First-principles data

At the DFT-PBEsol level, a (110)-cut slab of AlCo2Mn (~10 Å thick) shows an E_vac − E_F of 4.81 eV. According to r2SCAN+D3(BJ), a CsCO3(11-20) slab (R-3c) (t_film = 11.9 Å) has an E_vac − E_F of 6.00 eV. At the DFT (r2SCAN) level, an AuCo2V2(100) slab (P4/mbm) (t_film = 10.2 Å) shows an E_vac − E_F of 4.22 eV. At the DFT (LDA) level, a Ni4GeSi(100) slab (Pmn21) (t_film = 3.7 Å) shows an E_vac − E_F of 4.86 eV.